First-principles data

Mo4PtTa5(110) (No. 123), d_slab = 6.8 Å by HSE06 hybrid DFT (remark: doubtful) → electronic density of states near the Fermi level (within about 0.2 eV) 0.589 states/eV per atom
BeS2Zn (No. 31) by v2-sregTM → average electron effective mass 0.40 mₑ